Computed values

When Ga_{Sn} in Pd6SnTe2 [Cm] (substituted fraction x = 1/4) is calculated with rev-vdW-DF2, the electronic DOS in a window of about ±0.4 eV centered on the Fermi energy is 0.443 states/eV per atom.

We ran rVV10 on N_{S} (4-fold site) in BiSbOS2 [Cmme] (substituted fraction x = 1/12) (remark: doubtful) and found that its substitution energy E_sub is 3.14 eV.

When In_{i}⁰ in RhIn2S4 [Imma] (28-atom supercell, elemental reference states) is calculated with HSE06 hybrid DFT (remark: doubtful: it includes the strain energy of another functional's geometry), the ΔEf is 0.69 eV.

We ran DFT-LDA on the (101) surface of BaIn2Te4 [P4/nbm] (13.6 Å film) and found that its ionization energy is 5.45 eV.

We ran DFT (PBEsol) on a neutral O interstitial in Ti5TaC5 [P-1] (33-atom cell) and found that its electronic DOS in a window of about ±0.4 eV centered on the Fermi energy is 0.321 states/eV per atom.

We ran HSE06 hybrid DFT on Hg_{Al} in ordered Ga1.5Al0.5NP [Amm2] (substituted fraction x = 1/4) (remark: doubtful: the k-mesh, or the interpolation on it, may be too coarse) and found that its total spin moment ms of the cell is 0.000 Bohr magnetons and its largest local magnetic moment (spin contribution) is 0.000 Bohr magnetons.

When Bi substituting for Al in RuAl₂ [I4/mmm, No. 139] (1/18 substitution) is calculated with r2SCAN meta-GGA (remark: doubtful), the total spin moment ms of the cell is 2.002 Bohr magnetons and the largest local magnetic moment (spin contribution) is 0.278 Bohr magnetons.

We ran DFT-LDA on Ba2Ca2SbBiS [I4mm] and found that its electron band mass is 0.15 mₑ.

When a thin film exposing the (11-20) face of CaLaPd4Ga2 (about 9 Å thick, with barium in place of the outermost calcium) is calculated with vdW-DF-cx, the electronic DOS in a window of about ±0.2 eV centered on the Fermi energy is 0.581 states/eV per atom.

When In_{Mg}⁰ (site 5 of 5) in ordered Mg3In0.75Ga0.25 [P4/mmm] (32-atom supercell, elemental reference states) is calculated with HSE06 hybrid DFT (remark: doubtful: it includes the strain energy of another functional's geometry), the ΔEf is -0.07 eV.

When the (110) facet of Ti3MoGa2 [P4/mmm] (4.5 Å thick film) is calculated with DFT (PBEsol), the electronic DOS in a window of about ±0.2 eV centered on the Fermi energy is 1.808 states/eV per atom.

When the (010) facet of BeZn2S3 [Imm2] (21.9 Å thick film) is calculated with DFT-LDA (remark: doubtful: it includes the strain energy of another functional's geometry), the surface energy per unit area is 0.68 J m⁻².